Simulation summary

r2SCAN+rVV10 predicts that P21/c Hf0.5Zr0.5O2 (Hf16Zr16O64 SQS supercell, one configuration, matched to the polar phase's (011) plane at +2% biaxial strain, own lowest-energy orientation) has a mean Bader charge of Hf of 2.72 e, a mean Bader charge of Zr of 2.68 e and a mean Bader charge of O of -1.35 e.

r2SCAN+rVV10 predicts that polar orthorhombic HfO2 (space group Pca2₁) ((011) layer biaxially strained by +1%) has a mean Bader charge of Hf of 2.73 e and a mean Bader charge of O of -1.37 e.

r2SCAN+rVV10 gives antipolar orthorhombic Pbca HfO2 with an uncompensated oxygen-vacancy concentration of 3.12% of O sites (Hf32O62 supercell in its lowest-energy orientation, clamped to the -2% biaxially strained (111) plane of the polar phase) a mean Bader charge of Hf of 2.64 e and a mean Bader charge of O of -1.36 e.

r2SCAN+rVV10 predicts that m-phase HfO2 (P21/c), uncompensated V_O site fraction 1.56% (Hf32O63 supercell in its lowest-energy orientation, clamped to the 0% biaxially strained (111) plane of the polar phase) (remark: the monoclinic phase is strongly distorted) has a mean Bader charge of Hf of 2.69 e and a mean Bader charge of O of -1.37 e.